[r²SCAN+rVV10] polar o-Hf0.5Zr0.5O2 with 12.5% of the cations replaced by Ce, no applied stress, Hf14Zr14Ce4O64 quasirandom supercell (one configuration), homogeneous reversal via polar-spacer layer interchange (remark: the band's highest image may be no saddle; another path to the same state is lower): average volume per cation in the transition-state structure = 37.43 Å³, theoretical band gap E_g (at the transition state) = 2.45 eV
[r²SCAN+rVV10] layered hexagonal (held flat) GaN with Mg on 16.7% of the cation sites and Si on 16.7% of the cation sites, stress-free, one quasi-random Ga32Mg8Si8N48 cell: volume per cation = 21.45 Å³, c-to-a ratio = 1.367
[r²SCAN+rVV10] wurtzite AlN with Zn on 8.33% of the cation sites and Ti on 8.33% of the cation sites, (0001) film at +1% biaxial strain, one quasi-random Al40Zn4Ti4N48 cell: volume per cation = 21.53 Å³, c-to-a ratio = 1.563, mean u parameter = 0.3869, average in-plane stress (positive = tensile, negative = compressive) = 4.2 GPa
[r²SCAN+rVV10] wurtzite Al0.75Sc0.25N:Hf with 6.25% cation-site substitution and 2.08% of cation sites vacant for charge compensation, (0001) film, ε_xx = ε_yy = 0%, single SQS cell (Al32Sc12Hf3N48): volume per cation = 22.86 Å³, c-to-a ratio = 1.505, mean u parameter = 0.4040, average in-plane stress (positive = tensile, negative = compressive) = 0.0 GPa
[r²SCAN+rVV10] polar orthorhombic (Pca21) Hf0.5Zr0.5O2 with Ga on 6.25% of the cation sites and compensating vacancies on 1.56% of the O sites, (001) film at +1% biaxial strain, one quasi-random Hf15Zr15Ga2O63 cell: volume per cation = 33.82 Å³, average polar anion displacement relative to the fluorite structure = 0.236 Å, average in-plane stress (positive = tensile, negative = compressive) = 4.0 GPa
[r²SCAN+rVV10] calcium- and silicon-codoped wurtzite AlN, with 8.33% and 8.33% of cation sites occupied, respectively, no applied stress, one SQS realization with cell contents Al40Ca4Si4N48: volume per cation = 21.50 Å³, c-to-a ratio = 1.603, mean u parameter = 0.3816
[r²SCAN+rVV10] antipolar Pbca phase of Hf0.5Zr0.5O2 with Gd substituted on 6.25% of the cation sites and 1.56% of the O sites vacant for charge compensation, no applied stress, one SQS realization with cell contents Hf15Zr15Gd2O63: volume per cation = 33.71 Å³
[r²SCAN+rVV10] zinc and molybdenum co-doped zinc blende GaN, 12.5 at.% Zn and 4.17 at.% Mo on the cation sublattice, no applied stress, one SQS realization with cell contents Ga40Zn6Mo2N48: volume per cation = 23.03 Å³
[r²SCAN+rVV10] Sn-substituted Hf0.5Zr0.5O2 in the antipolar orthorhombic Pbca structure (6.25% of cation sites) with uncompensated vacancies on 3.12% of the O sublattice, no applied stress, one SQS realization with cell contents Hf15Zr15Sn2O62: volume per cation = 33.33 Å³
[r²SCAN+rVV10] polar orthorhombic (Pca21) ZrO2, (101) film at -2% biaxial strain: volume per cation = 33.14 Å³, average polar anion displacement relative to the fluorite structure = 0.306 Å, average in-plane stress (positive = tensile, negative = compressive) = -8.1 GPa
[r²SCAN+rVV10] polar o-HfO2 with 6.25% of the cations replaced by Ce, polar-phase (111) in-plane lattice, ε_∥ = +1%, this phase in its lowest-energy epitaxial orientation, single quasirandom Hf30Ce2O64 supercell: volume per cation = 34.03 Å³, average in-plane stress (positive = tensile, negative = compressive) = 4.0 GPa
[r²SCAN+rVV10] 50% Zr-substituted polar orthorhombic HfO2 (Pca21) with layer-by-layer dopant filling of adjacent cation planes normal to a, tetragonal-phase-mediated homogeneous ferroelectric switching, Hf16Zr16O64 supercell, zero external stress: average volume per cation in the transition-state structure = 33.54 Å³, theoretical band gap E_g (at the transition state) = 4.79 eV
[r²SCAN+rVV10] wurtzite GaN doped with Ca on 6.25% of cation sites and charge-compensated by vacancies on 2.08% of the N sites, no applied stress, one quasirandom Ga45Ca3N47 supercell, single-domain homogeneous reversal by way of the h-BN-type structure: average volume per cation in the transition-state structure = 22.60 Å³, c/a at the transition state = 1.379, theoretical band gap E_g (at the transition state) = 0.94 eV
[r²SCAN+rVV10] zinc- and hafnium-codoped wurtzite GaN, with 8.33% and 8.33% of cation sites occupied, respectively, (0001) film, ε_xx = ε_yy = -2%, single SQS cell (Ga40Zn4Hf4N48): volume per cation = 22.67 Å³, c-to-a ratio = 1.666, mean u parameter = 0.3734, average in-plane stress (positive = tensile, negative = compressive) = -8.5 GPa
[r²SCAN+rVV10] zinc- and tantalum-codoped wurtzite AlN, with 8.33% and 4.17% of cation sites occupied, respectively, no applied stress, one quasirandom Al42Zn4Ta2N48 supercell, single-domain homogeneous reversal by way of the h-BN-type structure: average volume per cation in the transition-state structure = 20.10 Å³, c/a at the transition state = 1.292, theoretical band gap E_g (at the transition state) = 2.10 eV
[r²SCAN+rVV10] Be-substituted ZnO in the zinc blende structure, with a Be cation site fraction of 41.7%, no applied stress, one SQS realization with cell contents Zn28Be20O48: volume per cation = 18.79 Å³
[r²SCAN+rVV10] layered hexagonal AlN co-doped with 33.3 cat% Zn and 16.7 cat% V, held flat, no applied stress, one SQS realization with cell contents Al24Zn16V8N48: volume per cation = 20.77 Å³, c-to-a ratio = 1.311
[r²SCAN+rVV10] polar orthorhombic (Pca21) HfO2 with Mg on 3.12% of the cation sites and compensating vacancies on 1.56% of the O sites, polar-phase (001) in-plane lattice, ε_∥ = -3%, this phase in its lowest-energy epitaxial orientation, single quasirandom Hf31MgO63 supercell: volume per cation = 32.54 Å³, average in-plane stress (positive = tensile, negative = compressive) = -5.7 GPa
[r²SCAN+rVV10] layered hexagonal polymorph of AlN (kept unbuckled) with boron on 25% of all metal sites and every other basal plane left dopant-free, fully relaxed Al36B12N48 supercell: volume per cation = 18.46 Å³, c-to-a ratio = 1.237
[r²SCAN+rVV10] zinc blende GaN with La on 33.3% of the cation sites, stress-free, one quasi-random Ga32La16N48 cell: volume per cation = 28.04 Å³
[r²SCAN+rVV10] polar orthorhombic (Pca21) ZrO2 with Y on 6.25% of the cation sites and compensating vacancies on 1.56% of the O sites, no applied stress, Zr30Y2O63 quasirandom supercell (one configuration), homogeneous reversal via polar-spacer layer interchange: average volume per cation in the transition-state structure = 34.27 Å³, theoretical band gap E_g (at the transition state) = 4.01 eV
[r²SCAN+rVV10] Ga-doped wurtzite Al0.75Sc0.25N with Ga on 16.7% of cation sites, (0001) epitaxial film, -3% biaxial strain, alloy modeled by one Al28Sc12Ga8N48 SQS, polarization reversal of 48 formula units along the lowest path found without constraints: average volume per cation in the transition-state structure = 22.30 Å³, c/a at the transition state = 1.678, theoretical band gap E_g (at the transition state) = 3.61 eV
[r²SCAN+rVV10] wurtzite GaN carrying Zn on the cation sublattice at 4.17% site occupancy and O on the anion sublattice at 4.17% site occupancy, no applied stress, one SQS realization with cell contents Ga46Zn2N46O2: volume per cation = 22.67 Å³, c-to-a ratio = 1.628, mean u parameter = 0.3766
[r²SCAN+rVV10] polar orthorhombic (Pca21) Hf0.5Zr0.5O2 with Gd on 6.25% of the cation sites and compensating vacancies on 1.56% of the O sites, (111) layer under equibiaxial strain of 0%, one Hf15Zr15Gd2O63 special quasi-random cell, domain-wall-free switching through Pbcm with oxygen displaced across the cation layers (remark: 4f levels left out): average volume per cation in the transition-state structure = 33.43 Å³, theoretical band gap E_g (at the transition state) = 3.91 eV